DFT results

We ran rev-vdW-DF2 on BH3 on Ru(0001) with every fcc hollow filled by H (coverage 0.99 × 10¹⁴ cm⁻², molecular state) (remark: a bond of the surface opens) and found that its shortest bond length between an H atom of the adsorbate and an Ru atom of the surface is 1.74 Å.